Computed values

Q: What does r2SCAN0 give for In5As4Sb (R3m) (at 1.5 GPa)?
A: The theoretical bandgap energy is 0.81 eV.

Q: What does optB88-vdW give for half-Heusler TiCoSb (F-43m)?
A: The theoretical bandgap energy is 1.03 eV.

Experiment gives Ti2MgO5 (Cmcm) a band gap of 3.6 eV (298 K).
Q: What does evGW@r2SCAN give for orthorhombic Ti2MgO5 (Pmmn)?
A: The theoretical bandgap energy is 6.68 eV.

Q: What does r²SCAN give for tetragonal Mo4Ta (I4/m) (+3.6% biaxial strain in the (001) plane)?
A: The strain perpendicular to the (001) plane is -2.224 %.